(110) β-Y2Si2O7 surface; DFT (r2SCAN); ionization potential (IP) 6.52 eV
brown phase BaNd2CuO5; hybrid DFT (HSE06) (remark: 4f levels left out); computed smallest direct gap 3.86 eV; computed Eg (with SOC) 3.59 eV
RaSm2W4O16 (space group C2/c); hybrid DFT (HSE06) (remark: 4f levels left out); computed smallest direct gap 5.52 eV; computed Eg (with SOC) 5.46 eV
Ba3Sr4O7 (space group R-3m); hybrid DFT (HSE06); computed smallest direct gap 4.05 eV; computed Eg (with SOC) 4.00 eV
ordered HgSe0.25S0.75 (space group Pmn21); hybrid DFT (HSE06); computed smallest direct gap 0.30 eV; computed Eg (with SOC) 0.28 eV
(190) Tb2Zn2Ga3 surface (space group Cmcm); DFT (r2SCAN); γ_surf 1.20 J/m2
Ta3O6N (space group Cm); a search for surface states (r²SCAN); computed energy depth to which empty surface states extend into the bandgap 0.00 eV; computed energy by which filled surface states extend into the bandgap 0.67 eV; computed energy range of the band gap covered by surface states 0.67 eV
YPd5Te (space group P4/mmm); DFT (r2SCAN); E_form -0.64 eV/atom
Au6InAl2 (space group C2/c); r²SCAN+rVV10; density 13.83 g/cm³; decomposition energy ΔEd (compound minus competing phases) 34 meV per atom; atomisation energy per atom 3.91 eV/atom; electronic DOS g(EF) 0.27 per eV per atom
Sr15Cu8GaIr8O48 (space group P1); r²SCAN+U (remark: the magnetic order is undecided); net magnetic moment μ 0.00 Bohr magnetons per atom
B20 RuGe; DFT (r2SCAN); E_form -0.26 eV/atom
SrCa2P2 (space group Pnma); the study of doping limits (r²SCAN+rVV10, against HSE06's band edges); p-type pinning level E_pin − E_VBM 0.29 eV; CBM energy minus n-type Fermi-level pinning energy -0.61 eV; max(n-type doping limit below CBM, p-type doping limit above VBM) 0.29 eV